Calculated properties

Sc3Co2Zn (space group P4/mmm) by r2SCAN (remark: not the ground state; doubtful) -> elastic tensor component C33 158.0 GPa, elastic tensor component C44 63.21 GPa, polycrystalline Poisson's ratio ν (Hill average) 0.280, polycrystalline longitudinal sound velocity 5.786 km/s, shear sound speed (polycrystalline) 3.198 km/s, elastic-constant Debye temperature TD 420.1 K